r²SCAN gives Fe on Mg's site in MgZn3Se4 (P-43m) (an ordered alloy) a Bader charge of the Fe atom in charge state +1 of 1.14 e, a Bader charge of the Fe atom in charge state 0 of 0.98 e and a Bader charge of the Fe atom in charge state -1 of 0.63 e.